DFT results

Formula & Space group & Case & Functional & Remark & Result \\
\hline
monoclinic In$_{6}$TeS$_{3}$Se$_{2}$ & #8 & isolated sheet, 2L & LDA & - & theoretical smallest direct gap 1.027 eV \\
monoclinic Mg$_{2}$SeIBr & #12 & - & r²SCAN+D3(BJ) & - & average volume per atom 26.2 Å³/atom \\
Co6AgIrAl8 intermetallic & Pm-3m, #221 & - & PBEsol+DMFT & - & long-time d-shell moment in the paramagnet (maximum over sites) 0.276 μ_B; largest unscreened (instantaneous) d-shell local moment 1.348 μ_B; effective mass enhancement 1.525 \\
trigonal potassium lead tin arsenide K$_{2}$PbSnAs$_{2}$ & #156 & (11$\bar{2}$0) surface, film thickness 6.3 Å & rev-vdW-DF2 & doubtful: it includes the strain energy of another functional's geometry & E$_{surf}$ 0.45 J/m^2 \\
rhombohedral magnesium yttrium rhodium antimonide MgYRh$_{4}$Sb$_{2}$ & #166 & (11$\bar{2}$0) surface, film thickness 8.9 Å & PBEsol & - & electronic density of states near the Fermi level (within about 0.2 eV) 0.570 states/eV per atom \\
orthorhombic tantalum dioxyfluoride & #74 & Ta-site Nb (NbTa), on 1 of 8 sublattice sites & HSE06 & - & ΔE$_{sub}$ 0.71 eV \\
HfNiAuAl & P-3m1 & neutral Au vacancy, 32-atom cell, from the pure elements & r²SCAN & - & formation energy 1.78 eV \\
monoclinic scandium hafnium zirconium oxide Sc$_{6}$HfZrO$_{12}$ & #6 & - & MACE-MPA-0 (machine-learned potential) & - & ΔH$_{f}$ -3.52 eV/atom \\
VNiGe & Pnma & (001) surface, 10.5 Å film & PBEsol & - & E$_{surf}$ 2.35 J/m^2 \\
cubic intermetallic TaPtCuZn & #216 & (110) surface, film thickness 8.7 Å & PBEsol & - & electronic density of states near the Fermi level (within about 0.2 eV) 0.706 states/eV per atom \\
tetragonal intermetallic FePdAl$_{2}$ & #123 & Al-site Si (SiAl), on 1 of 16 sublattice sites & r²SCAN & - & cell length a 2.932 Å; lattice parameter c 5.879 Å; average bond length at the dopant site (9 nearest neighbors) 2.514 Å; per-atom volume change ΔV/V$_{0}$ -0.535 % \\
SrScAs & I4/mmm & Na substituting for Sr, 1 in 10 & r²SCAN+SOC & - & electronic density of states near the Fermi level (within about 0.4 eV) 0.900 states/eV per atom \\
monoclinic intermetallic ZrNbV$_{4}$Ir$_{2}$ & #6 & - & PET-MAD-S 1.6 (machine-learned potential) & - & ΔH$_{f}$ -0.42 eV/atom \\
monoclinic Pb$_{3}$Zn$_{2}$S$_{2}$Te$_{3}$ & #8 & - & PET-OMat-S (machine-learned potential) & without LO-TO splitting & highest phonon wavenumber at q = 0 (without LO–TO splitting) 307 cm-1 \\
Bi2O2Te & I4/mmm & Sb substituting for Te, 1 in 5 & PBEsol & - & electronic density of states near the Fermi level (within about 0.4 eV) 0.171 states/eV per atom \\
tetragonal intermetallic Ta$_{2}$RuNiSn$_{2}$ & #122 & - & MACE-MPA-0 (machine-learned potential) & - & average volume per atom 18.8 Å³/atom \\